| crystal | space group | case | functional | remark | result |
|---|---|---|---|---|---|
| Lu3Ru2Ge3 | Cmcm | r2SCAN structure, axes a < b < c | LAK | - | ballistic-limit conductance per cross-sectional area, current crossing the (001) plane 0.158 ×10¹⁵ S/m²; ballistic-limit conductance per cross-sectional area, current crossing the (100) plane 0.314 ×10¹⁵ S/m²; ballistic-limit conductance per cross-sectional area, current crossing the (010) plane 0.199 ×10¹⁵ S/m²; ballistic-limit conductance per cross-sectional area, current crossing the (110) plane 0.298 ×10¹⁵ S/m²; ballistic-limit conductance per cross-sectional area, current crossing the (101) plane 0.304 ×10¹⁵ S/m²; ballistic-limit conductance per cross-sectional area, current crossing the (011) plane 0.186 ×10¹⁵ S/m² |
| SnNi2Y2 | Immm | r2SCAN structure, axes a < b < c | DFT-PBEsol | - | ballistic-limit conductance per cross-sectional area, current crossing the (111) plane 0.499 ×10¹⁵ S/m² |
| CrB-type VB | Cmcm | - | TASK | not checked against measurements | ballistic-limit conductance per cross-sectional area, current crossing the (111) plane 0.539 ×10¹⁵ S/m²; mean ballistic G/A, averaged over all planes 0.556 ×10¹⁵ S/m² |
| Ru2MgSc3 | P4/mmm | r2SCAN structure | DFT (r2SCAN) | - | ballistic-limit conductance per cross-sectional area, current crossing the (001) plane 0.564 ×10¹⁵ S/m²; ballistic-limit conductance per cross-sectional area, current crossing the (100) plane 0.525 ×10¹⁵ S/m²; ballistic-limit conductance per cross-sectional area, current crossing the (110) plane 0.596 ×10¹⁵ S/m²; ballistic-limit conductance per cross-sectional area, current crossing the (101) plane 0.574 ×10¹⁵ S/m²; ballistic-limit conductance per cross-sectional area, current crossing the (111) plane 0.611 ×10¹⁵ S/m² |
| RuSb | Pnma | r2SCAN structure, axes b < a < c | DFT-PBEsol | - | ballistic-limit conductance per cross-sectional area, current crossing the (111) plane 0.671 ×10¹⁵ S/m² |
| HgPd | P2_13 | r2SCAN structure | DFT-PBEsol | - | ballistic-limit conductance per cross-sectional area, current crossing the (001) plane 0.573 ×10¹⁵ S/m²; ballistic-limit conductance per cross-sectional area, current crossing the (110) plane 0.581 ×10¹⁵ S/m²; ballistic-limit conductance per cross-sectional area, current crossing the (111) plane 0.584 ×10¹⁵ S/m² |
| Al2BaSi2 | I4/mmm | r2SCAN structure | hybrid DFT (HSE06) | - | ballistic-limit conductance per cross-sectional area, current crossing the (001) plane 0.152 ×10¹⁵ S/m²; ballistic-limit conductance per cross-sectional area, current crossing the (100) plane 0.173 ×10¹⁵ S/m²; ballistic-limit conductance per cross-sectional area, current crossing the (110) plane 0.177 ×10¹⁵ S/m²; ballistic-limit conductance per cross-sectional area, current crossing the (101) plane 0.173 ×10¹⁵ S/m²; ballistic-limit conductance per cross-sectional area, current crossing the (111) plane 0.177 ×10¹⁵ S/m² |
| Nb2SnC MAX phase | P63/mmc | r2SCAN structure | DFT-PBEsol | - | ballistic-limit conductance per cross-sectional area, current crossing the (0001) plane 0.476 ×10¹⁵ S/m²; ballistic-limit conductance per cross-sectional area, current crossing the (10-10) plane 0.732 ×10¹⁵ S/m²; ballistic-limit conductance per cross-sectional area, current crossing the (11-20) plane 0.721 ×10¹⁵ S/m²; ballistic-limit conductance per cross-sectional area, current crossing the (10-11) plane 0.725 ×10¹⁵ S/m² |
| CuS2 | Pnnm | - | r²SCAN + SOC | not checked against measurements | ballistic-limit conductance per cross-sectional area, current crossing the (111) plane 0.616 ×10¹⁵ S/m²; mean ballistic G/A, averaged over all planes 0.613 ×10¹⁵ S/m² |
| Al2Pd2La | P4/nmm | r2SCAN structure | DFT (r2SCAN) | - | ballistic-limit conductance per cross-sectional area, current crossing the (001) plane 0.286 ×10¹⁵ S/m²; ballistic-limit conductance per cross-sectional area, current crossing the (100) plane 0.709 ×10¹⁵ S/m²; ballistic-limit conductance per cross-sectional area, current crossing the (110) plane 0.678 ×10¹⁵ S/m²; ballistic-limit conductance per cross-sectional area, current crossing the (101) plane 0.664 ×10¹⁵ S/m²; ballistic-limit conductance per cross-sectional area, current crossing the (111) plane 0.654 ×10¹⁵ S/m² |
| Ir4MgBa2Ge4 | Cmcm | r2SCAN structure, axes b < a < c | DFT (r2SCAN) | - | ballistic-limit conductance per cross-sectional area, current crossing the (001) plane 0.273 ×10¹⁵ S/m²; ballistic-limit conductance per cross-sectional area, current crossing the (100) plane 0.262 ×10¹⁵ S/m²; ballistic-limit conductance per cross-sectional area, current crossing the (010) plane 0.0824 ×10¹⁵ S/m²; ballistic-limit conductance per cross-sectional area, current crossing the (110) plane 0.157 ×10¹⁵ S/m²; ballistic-limit conductance per cross-sectional area, current crossing the (101) plane 0.271 ×10¹⁵ S/m²; ballistic-limit conductance per cross-sectional area, current crossing the (011) plane 0.161 ×10¹⁵ S/m² |
| Zr5Sb3Se | P6_3/mcm | r2SCAN structure | hybrid DFT (HSE06) | - | ballistic-limit conductance per cross-sectional area, current crossing the (0001) plane 0.433 ×10¹⁵ S/m²; ballistic-limit conductance per cross-sectional area, current crossing the (10-10) plane 0.297 ×10¹⁵ S/m²; ballistic-limit conductance per cross-sectional area, current crossing the (11-20) plane 0.300 ×10¹⁵ S/m²; ballistic-limit conductance per cross-sectional area, current crossing the (10-11) plane 0.404 ×10¹⁵ S/m² |
| AlNb2C MAX phase | - | - | hybrid DFT (HSE06) | not checked against measurements | ballistic-limit conductance per cross-sectional area, current crossing the (0001) plane 0.254 ×10¹⁵ S/m²; ballistic-limit conductance per cross-sectional area, current crossing the (10-10) plane 0.661 ×10¹⁵ S/m²; ballistic-limit conductance per cross-sectional area, current crossing the (11-20) plane 0.670 ×10¹⁵ S/m²; ballistic-limit conductance per cross-sectional area, current crossing the (10-11) plane 0.654 ×10¹⁵ S/m²; mean ballistic G/A, averaged over all planes 0.560 ×10¹⁵ S/m² |
| GaTi2N MAX phase | - | r2SCAN structure | hybrid DFT (HSE06) | - | ballistic-limit conductance per cross-sectional area, current crossing the (0001) plane 0.465 ×10¹⁵ S/m²; ballistic-limit conductance per cross-sectional area, current crossing the (10-10) plane 0.442 ×10¹⁵ S/m²; ballistic-limit conductance per cross-sectional area, current crossing the (11-20) plane 0.438 ×10¹⁵ S/m²; ballistic-limit conductance per cross-sectional area, current crossing the (10-11) plane 0.458 ×10¹⁵ S/m² |
| AgSr | Pnma | r2SCAN structure, axes b < c < a | hybrid DFT (HSE06) | - | ballistic-limit conductance per cross-sectional area, current crossing the (001) plane 0.283 ×10¹⁵ S/m²; ballistic-limit conductance per cross-sectional area, current crossing the (100) plane 0.338 ×10¹⁵ S/m²; ballistic-limit conductance per cross-sectional area, current crossing the (010) plane 0.379 ×10¹⁵ S/m²; ballistic-limit conductance per cross-sectional area, current crossing the (110) plane 0.402 ×10¹⁵ S/m²; ballistic-limit conductance per cross-sectional area, current crossing the (101) plane 0.290 ×10¹⁵ S/m²; ballistic-limit conductance per cross-sectional area, current crossing the (011) plane 0.358 ×10¹⁵ S/m² |
| AgCa | Cmcm | - | LAK | not checked against measurements | ballistic-limit conductance per cross-sectional area, current crossing the (001) plane 0.646 ×10¹⁵ S/m²; ballistic-limit conductance per cross-sectional area, current crossing the (100) plane 0.457 ×10¹⁵ S/m²; ballistic-limit conductance per cross-sectional area, current crossing the (010) plane 0.510 ×10¹⁵ S/m²; ballistic-limit conductance per cross-sectional area, current crossing the (110) plane 0.480 ×10¹⁵ S/m²; ballistic-limit conductance per cross-sectional area, current crossing the (101) plane 0.599 ×10¹⁵ S/m²; ballistic-limit conductance per cross-sectional area, current crossing the (011) plane 0.640 ×10¹⁵ S/m² |
| Rh | Fm-3m | - | DFT-PBEsol | not checked against measurements | ballistic-limit conductance per cross-sectional area, current crossing the (001) plane 2.39 ×10¹⁵ S/m²; ballistic-limit conductance per cross-sectional area, current crossing the (110) plane 2.33 ×10¹⁵ S/m²; ballistic-limit conductance per cross-sectional area, current crossing the (111) plane 2.22 ×10¹⁵ S/m²; mean ballistic G/A, averaged over all planes 2.33 ×10¹⁵ S/m² |
| L12 PdCu3 | Pm-3m | r2SCAN structure | r²SCAN + SOC | - | ballistic-limit conductance per cross-sectional area, current crossing the (001) plane 0.863 ×10¹⁵ S/m²; ballistic-limit conductance per cross-sectional area, current crossing the (110) plane 0.933 ×10¹⁵ S/m²; ballistic-limit conductance per cross-sectional area, current crossing the (111) plane 0.911 ×10¹⁵ S/m² |
| Zr5Sn3P | P63/mcm | r2SCAN structure | DFT (r2SCAN) | - | ballistic-limit conductance per cross-sectional area, current crossing the (0001) plane 0.370 ×10¹⁵ S/m²; ballistic-limit conductance per cross-sectional area, current crossing the (10-10) plane 0.242 ×10¹⁵ S/m²; ballistic-limit conductance per cross-sectional area, current crossing the (11-20) plane 0.246 ×10¹⁵ S/m²; ballistic-limit conductance per cross-sectional area, current crossing the (10-11) plane 0.340 ×10¹⁵ S/m² |
| fluorite-type lutetium dihydride | Fm-3m | r2SCAN structure | r²SCAN + SOC | - | ballistic-limit conductance per cross-sectional area, current crossing the (001) plane 0.495 ×10¹⁵ S/m²; ballistic-limit conductance per cross-sectional area, current crossing the (110) plane 0.534 ×10¹⁵ S/m²; ballistic-limit conductance per cross-sectional area, current crossing the (111) plane 0.567 ×10¹⁵ S/m² |
| CaZnGe | P63/mmc | r2SCAN structure | LAK | its Fermi surface is small, so slight doping could change this greatly | ballistic-limit conductance per cross-sectional area, current crossing the (0001) plane 0.0413 ×10¹⁵ S/m²; ballistic-limit conductance per cross-sectional area, current crossing the (10-10) plane 0.0428 ×10¹⁵ S/m²; ballistic-limit conductance per cross-sectional area, current crossing the (11-20) plane 0.0430 ×10¹⁵ S/m²; ballistic-limit conductance per cross-sectional area, current crossing the (10-11) plane 0.0433 ×10¹⁵ S/m² |
| MgZn2-type Os2Lu | - | - | r²SCAN + SOC | not checked against measurements | ballistic-limit conductance per cross-sectional area, current crossing the (0001) plane 0.750 ×10¹⁵ S/m²; ballistic-limit conductance per cross-sectional area, current crossing the (10-10) plane 0.421 ×10¹⁵ S/m²; ballistic-limit conductance per cross-sectional area, current crossing the (11-20) plane 0.426 ×10¹⁵ S/m²; ballistic-limit conductance per cross-sectional area, current crossing the (10-11) plane 0.561 ×10¹⁵ S/m²; mean ballistic G/A, averaged over all planes 0.582 ×10¹⁵ S/m² |
| Ni2ScSi2 | I4/mmm | - | TASK | not checked against measurements | ballistic-limit conductance per cross-sectional area, current crossing the (001) plane 0.981 ×10¹⁵ S/m²; ballistic-limit conductance per cross-sectional area, current crossing the (100) plane 0.725 ×10¹⁵ S/m²; ballistic-limit conductance per cross-sectional area, current crossing the (110) plane 0.683 ×10¹⁵ S/m²; ballistic-limit conductance per cross-sectional area, current crossing the (101) plane 0.772 ×10¹⁵ S/m²; ballistic-limit conductance per cross-sectional area, current crossing the (111) plane 0.711 ×10¹⁵ S/m²; mean ballistic G/A, averaged over all planes 0.818 ×10¹⁵ S/m² |
| Mg2Cu | Fddd | with a the shortest axis and c the longest | TASK | not checked against measurements | ballistic-limit conductance per cross-sectional area, current crossing the (111) plane 0.497 ×10¹⁵ S/m²; mean ballistic G/A, averaged over all planes 0.465 ×10¹⁵ S/m² |
| PbMgCa | Pnma | r2SCAN structure, axes b < a < c | hybrid DFT (HSE06) | its Fermi surface is small, so slight doping could change this greatly | ballistic-limit conductance per cross-sectional area, current crossing the (001) plane 0.00799 ×10¹⁵ S/m²; ballistic-limit conductance per cross-sectional area, current crossing the (100) plane 0.00808 ×10¹⁵ S/m²; ballistic-limit conductance per cross-sectional area, current crossing the (010) plane 0.00616 ×10¹⁵ S/m²; ballistic-limit conductance per cross-sectional area, current crossing the (110) plane 0.00740 ×10¹⁵ S/m²; ballistic-limit conductance per cross-sectional area, current crossing the (101) plane 0.00898 ×10¹⁵ S/m²; ballistic-limit conductance per cross-sectional area, current crossing the (011) plane 0.00646 ×10¹⁵ S/m² |
| MnP-type nickel monosilicide | - | - | DFT-PBEsol | not checked against measurements | ballistic-limit conductance per cross-sectional area, current crossing the (001) plane 0.508 ×10¹⁵ S/m²; ballistic-limit conductance per cross-sectional area, current crossing the (100) plane 0.631 ×10¹⁵ S/m²; ballistic-limit conductance per cross-sectional area, current crossing the (010) plane 0.570 ×10¹⁵ S/m²; ballistic-limit conductance per cross-sectional area, current crossing the (110) plane 0.607 ×10¹⁵ S/m²; ballistic-limit conductance per cross-sectional area, current crossing the (101) plane 0.622 ×10¹⁵ S/m²; ballistic-limit conductance per cross-sectional area, current crossing the (011) plane 0.565 ×10¹⁵ S/m² |
| LaNi2Ge2 | I4/mmm | r2SCAN structure | r²SCAN + SOC | - | ballistic-limit conductance per cross-sectional area, current crossing the (001) plane 0.659 ×10¹⁵ S/m²; ballistic-limit conductance per cross-sectional area, current crossing the (100) plane 0.605 ×10¹⁵ S/m²; ballistic-limit conductance per cross-sectional area, current crossing the (110) plane 0.592 ×10¹⁵ S/m²; ballistic-limit conductance per cross-sectional area, current crossing the (101) plane 0.658 ×10¹⁵ S/m²; ballistic-limit conductance per cross-sectional area, current crossing the (111) plane 0.629 ×10¹⁵ S/m² |
| PdYSi | Pmmn | r2SCAN structure, axes a < c < b | hybrid DFT (HSE06) | - | ballistic-limit conductance per cross-sectional area, current crossing the (001) plane 0.198 ×10¹⁵ S/m²; ballistic-limit conductance per cross-sectional area, current crossing the (100) plane 0.382 ×10¹⁵ S/m²; ballistic-limit conductance per cross-sectional area, current crossing the (010) plane 0.276 ×10¹⁵ S/m²; ballistic-limit conductance per cross-sectional area, current crossing the (110) plane 0.370 ×10¹⁵ S/m²; ballistic-limit conductance per cross-sectional area, current crossing the (101) plane 0.345 ×10¹⁵ S/m²; ballistic-limit conductance per cross-sectional area, current crossing the (011) plane 0.238 ×10¹⁵ S/m² |
| Ru2B3 | P63/mmc | r2SCAN structure | hybrid DFT (HSE06) | - | ballistic-limit conductance per cross-sectional area, current crossing the (0001) plane 0.351 ×10¹⁵ S/m²; ballistic-limit conductance per cross-sectional area, current crossing the (10-10) plane 0.508 ×10¹⁵ S/m²; ballistic-limit conductance per cross-sectional area, current crossing the (11-20) plane 0.539 ×10¹⁵ S/m²; ballistic-limit conductance per cross-sectional area, current crossing the (10-11) plane 0.521 ×10¹⁵ S/m² |
| In3Pd2 | P-3m1 | r2SCAN structure | DFT (r2SCAN) | - | ballistic-limit conductance per cross-sectional area, current crossing the (0001) plane 0.421 ×10¹⁵ S/m²; ballistic-limit conductance per cross-sectional area, current crossing the (10-10) plane 0.539 ×10¹⁵ S/m²; ballistic-limit conductance per cross-sectional area, current crossing the (11-20) plane 0.524 ×10¹⁵ S/m²; ballistic-limit conductance per cross-sectional area, current crossing the (10-11) plane 0.517 ×10¹⁵ S/m² |
| Ag3Sb | Pmmn | r2SCAN structure, axes a < c < b | LAK | - | ballistic-limit conductance per cross-sectional area, current crossing the (111) plane 0.177 ×10¹⁵ S/m² |
| Ca3Cu2Al7 | R-3m | r2SCAN structure | LAK | - | ballistic-limit conductance per cross-sectional area, current crossing the (0001) plane 0.336 ×10¹⁵ S/m²; ballistic-limit conductance per cross-sectional area, current crossing the (10-10) plane 0.506 ×10¹⁵ S/m²; ballistic-limit conductance per cross-sectional area, current crossing the (11-20) plane 0.517 ×10¹⁵ S/m²; ballistic-limit conductance per cross-sectional area, current crossing the (10-11) plane 0.500 ×10¹⁵ S/m² |